First-principles data

[DD-r2SCAN] zinc-blende gallium arsenide, Nb replacing Ga (Nb_{Ga}), ground-state configuration in each charge state: transition level above valence band (+1/0) = 0.25 eV, pressure coefficient of the transition level's height above the valence band (+1/0) = -5 meV/GPa, pressure coefficient of the transition level's depth below the conduction band (+1/0) = 119 meV/GPa
[RPBE//rev-vdW-DF2] dissociation of adsorbed CH3 into adsorbed CH2 and H on Rh(211) with 7.5 preadsorbed CH3 per nm², 1.07 nm² surface supercell (remark: an adsorbed state may be short-lived; the layer rearranges into a higher form than its reference, and a lower one may exist): reverse activation barrier from the separately adsorbed products = 0.62 eV